formula & space group & system & theory & remark & electronic density of states near the Fermi level (within about 0.2 eV) [states/eV per atom] \\
\hline
BaCaZnIn & #216 & (1 1 0) slab, 11.1 Å film & DFT-PBEsol & doubtful & 0.797 \\
Ta2WMn & Fm-3m & (110) surface, 4.4 Å film & HISS & - & 0.740 \\
Y2Al3Si2 & #12 & (0 0 1) slab, 12.9 Å film & DFT-r2SCAN & - & 0.378 \\
Ce2Ru2Al & #64 & (1 1 0) slab, 10.1 Å film & HSEsol & doubtful: the cells may differ in a second way, such as a distortion that only some of them made, so their differences needn't come from the stated change & 0.635 \\